Formula; System; Method; Maximum restoring force on SiCl [eV/Å]; Vertical displacement of SiCl at maximum force [angstrom]; Polar angle of the SiCl flight direction upon escape from the surface [°]; Surface-parallel component of the SiCl translational energy at escape [eV]; Kinetic energy of SiCl in its center-of-mass frame as it clears the surface [eV]; Total kinetic energy of the slab atoms at the moment the SiCl comes clear [eV]
(2×1)-reconstructed silicon (100) surface with one chlorine atom bonded to each dimer atom; recoil ejection of SiCl from the surface, 0 K, 1.18 nm² cell, one trajectory: SiCl kicked as a whole with 9.442 eV, 25° from the outward normal at random open azimuth, Si 1.94 Å below the topmost atom, 3 Si-Si bonds to the surface; r2SCAN molecular dynamics; 4.50; 0.990; 39; 0.35; 0.52; 0.75